First-principles data

- amorphous In$_{2}$O$_{3}$ (a-In$_{2}$O$_{3}$), O atom (bonded to 3 In; 2.92 Å from the defect) at an O vacancy holding one H (charge -1; as H on metal; the missing O was bonded to 3 In; nearest metals In at 1.8 Å, In at 1.9 Å, In at 2.2 Å, In at 3.5 Å and In at 3.5 Å): HSE06 on r2SCAN geometries (remark: such values missed their lab check; a learned potential made the glass; it may ionize in a larger cell; metals trap two of the electrons, and in HSE06 such forms are almost never as stable as charge +1) quadrupole coupling C_Q of ¹⁷O 5.52 MHz
- Si(001)-(2×1):H surface (termination intact outside the sites involved), band of the bend of H bonded to two Si (mixed with the bend of SiH bonded to two Si; the higher in wavenumber of 2 such; one mode per cell) at the reacting site after the step Cl* + H* → HCl(g) (with both atoms from the first of two neighbouring top atoms that aren't dimerised (SiH-Cl and SiH-H); each site atom also has an outer H), 2.4 nm² cell: rev-vdW-DF2 (remark: not checked against measurements; the product may have lower forms) infrared intensity (per cell, field normal to the surface) 0.8 km/mol
- gas-phase dissociative ionization e⁻ + BMe(NEt2) → B(NEt2) + CH3⁺ + 2 e⁻: CCSD(T)//ωB97X-D3(BJ) (remark: not checked against measurements) thermochemical threshold energy at 0 K 12.62 eV
- amorphous In-Zn oxide (In:Zn = 2:1), O atom (of those within 4 Å) whose 1s level changes most at an O vacancy holding one H (charge +1): HSE06 ΔSCF on r2SCAN geometries (remark: not checked against measurements; a learned potential made the glass; without the cell's charged background, about 0.2 eV higher per unit of positive charge; some sites include a lasting rearrangement of the glass) core-level O 1s binding-energy shift (relative to its element's mean in the defect-free film, mean over 6 sites) 0.11 eV, core-level O 1s binding-energy shift (relative to its element's mean in the defect-free film, lowest of 6 sites) -0.29 eV, core-level O 1s binding-energy shift (relative to its element's mean in the defect-free film, highest of 6 sites) 0.62 eV